Calculated properties

compound & functional & remark & result \\
\hline
a-Hf-Si-Al-O-N (cation ratio Hf:Si:Al = 59:22:19, N/(N+O) = 0.26) & r2SCAN+rVV10 & a learned potential made the glass & density 7.284 g/cm^3; modulus of elasticity in tension 152 GPa; average cation CN 5.38; bond length averaged over all bonds 2.008 Å; formation energy -2.91 eV per atom \\
amorphous As20Se80 & r2SCAN with HSE06's shift & a learned potential made the glass; this method failed a lab check: Tauc gap, between like materials & calculated optical band gap (Tauc) 1.52 eV \\
amorphous hafnium aluminum oxide (Al/(Hf+Al) = 0.08) & r2SCAN+rVV10 & a learned potential made the glass & density 9.105 g/cm^3; modulus of elasticity in tension 151 GPa; average cation CN 6.32; bond length averaged over all bonds 2.091 Å; formation energy -3.69 eV per atom \\
a-SiLaAlOx (Si:La:Al = 44:37:19) & r2SCAN meta-GGA & a learned potential made the glass & formation energy -3.296 eV per atom \\
a-Zr-Hf-O-N (cation ratio Zr:Hf = 58:42, N/(N+O) = 0.3) & r2SCAN with HSE06's shift & a learned potential made the glass & calculated optical band gap (Tauc) 3.50 eV; refractive index (633 nm) 2.405 \\
a-AlHfNbOx (Al:Hf:Nb = 56:34:10) & r2SCAN meta-GGA & a learned potential made the glass & εs 13.8 \\
a-LaAlSiOx (La:Al:Si = 50:38:12) & HSE06 hybrid DFT & a learned potential made the glass & calculated bandgap with tail states 5.25 eV \\
a-SiAlBOx (Si:Al:B = 74:19:7) & r2SCAN+rVV10 & a learned potential made the glass & density 2.231 g/cm^3; modulus of elasticity in tension 65.2 GPa; average cation CN 3.96; bond length averaged over all bonds 1.631 Å; formation energy -2.95 eV per atom \\
amorphous Zn68Sn25Ga7 oxide & r2SCAN with HSE06's shift & a learned potential made the glass & refractive index (633 nm) 2.066 \\
Fe–Zr–Si metallic glass (68 at.% Fe, 16 at.% Zr and 16 at.% Si) & r2SCAN meta-GGA & a learned potential made the glass & density 6.967 g/cm^3; mean coordination number 12.3; bond length averaged over all bonds 2.680 Å; formation energy -0.113 eV per atom \\
amorphous niobium tantalum oxide (Nb0.63Ta0.37O2.5) & r2SCAN+rVV10 & a learned potential made the glass & average cation CN 5.49; bond length averaged over all bonds 1.954 Å; formation energy -2.90 eV per atom \\
a-Ge–As–Se–S (22 at.% Ge, 13 at.% As, 55 at.% Se and 10 at.% S) & r2SCAN with HSE06's shift & a learned potential made the glass; this method failed a lab check: Tauc gap, between like materials & calculated optical band gap (Tauc) 1.72 eV \\
a-Si:H (46 at.% H, mass density 1.848 g cm⁻³) & r2SCAN+rVV10 & a learned potential made the glass & modulus of elasticity in tension 55.1 GPa; mean coordination number 4.00; bond length averaged over all bonds 2.331 Å; formation energy 0.155 eV per atom; scalar pressure 2.5 GPa \\
amorphous As27Ge14S59 & r2SCAN+D3 & a learned potential made the glass & formation energy -0.156 eV per atom \\
a-As–Sb–Se (30 at.% As, 27 at.% Sb and 43 at.% Se) & r2SCAN with HSE06's shift & a learned potential made the glass; this method failed a lab check: Tauc gap, between like materials & calculated optical band gap (Tauc) 0.986 eV \\
a-Ge–As–Te–S (41 at.% Ge, 13 at.% As, 25 at.% Te and 21 at.% S) & r2SCAN with HSE06's shift & a learned potential made the glass; this method failed a lab check: Tauc gap, between like materials & calculated optical band gap (Tauc) 0.603 eV \\
a-Ge–Si–S (13 at.% Ge, 20 at.% Si and 67 at.% S) & a learned potential & - & density 1.841 g/cm^3; number density 30.34 atoms/nm³; mean coordination number 2.678 \\
amorphous Hf67Sc33 oxynitride with 23% N & r2SCAN meta-GGA & a learned potential made the glass & εs 21.9 \\
amorphous Si80Al14P6 oxide & r2SCAN with HSE06's shift & a learned potential made the glass & calculated optical band gap (Tauc) 7.37 eV; refractive index (633 nm) 1.472 \\
a-Si-Al-B-O-N (cation ratio Si:Al:B = 64:31:5, N/(N+O) = 0.58) & r2SCAN with HSE06's shift & a learned potential made the glass & calculated optical band gap (Tauc) 4.83 eV; refractive index (633 nm) 1.843 \\
amorphous C59H23B18 at 2.281 g/cm³ & r2SCAN with HSE06's shift & a learned potential made the glass; this method failed a lab check: refractive index & refractive index (633 nm) 2.837 \\
amorphous Zr64Y20Hf16 oxynitride with 50% N & r2SCAN+rVV10 & a learned potential made the glass & density 6.140 g/cm^3; modulus of elasticity in tension 135 GPa; average cation CN 5.78; bond length averaged over all bonds 2.187 Å; formation energy -2.67 eV per atom \\
a-SiSrOx (Si:Sr = 74:26) & r2SCAN+rVV10 & a learned potential made the glass & density 2.969 g/cm^3; modulus of elasticity in tension 57.7 GPa; average cation CN 4.63; bond length averaged over all bonds 1.975 Å; formation energy -3.07 eV per atom \\
a-ZnGeInSnOx (Zn:Ge:In:Sn = 46:24:17:13) & r2SCAN with HSE06's shift & a learned potential made the glass & refractive index (633 nm) 1.980 \\